DFT results

Q: What does DFT (r2SCAN) give for ordered SnTe1.5S0.5 [R-3m, No. 166] (in the Sn2Se3S lattice)?
A: The theoretical band gap is 0.0 eV.

Q: What does EAM (force field) give for CoAgCu2 [Pmm2, No. 25] (+1.6% uniaxial deformation along [001])?
A: The volume is 13 Å³/atom.